[PBEsol ΔSCF on r²SCAN+rVV10 geometries] HfO2(-111) (monoclinic, clean surface), surface Hf atom (bonded to 6 O, and to S of the adsorbate; 1.1 Å below the adsorbate-free surface's top heavy atom) beside intact adsorbed BuSH, coverage 0.76 per nm² (remark: its lab check passed, but had no case like this; less sure for a transition metal in a compound): core-level Hf 4f7/2 binding-energy shift (relative to the substrate's own line) = 0.13 eV